First-principles data

When an O atom (bonded to 2 In and 1 Zn; 3.23 Å from the defect) at an O vacancy (charge +2; the missing O was bonded to 3 In; nearest metals In at 2.3 Å, In at 2.5 Å, In at 2.7 Å, Ga at 3.2 Å and Ga at 3.6 Å) in underdense amorphous InGaZnO4 of density 4.75 g/cm³ is calculated with r²SCAN (remark: not checked against measurements; a learned potential made the glass; without the cell's charged background, about 0.2 eV higher per unit of positive charge; with the core hole its sign may differ), the initial-state chemical shift of the O 1s binding energy from its mean in the defect-free film is 0.33 eV and the initial-state contribution to the O 1s binding energy shift, referenced to the same atom with no defect present is 0.51 eV.